bismuth tin sulfide (Bi₂Sn₂S₅) (P-3m1) / HSE06+D3 / magnetization M 0.00 μB/atom